DFT results

With r2SCAN, we obtain for the (311) surface of GdRh2 [Fd-3m] (ending in Rh over Gd) a workfunction of 3.9 eV. With r2SCAN with HSE06 band edges, we obtain for antisite Rb on the Tm sublattice (RbTm) in rubidium thulium oxide (RbTmO2) [R-3m] (optimal growth conditions for forming the defect) (remark: further charges may be stable) a defect formation energy ΔHD,q (q = -1, EF = EV) of 4.23 eV and a defect formation energy ΔHD,q (q = -2, EF = EV) of 5.97 eV.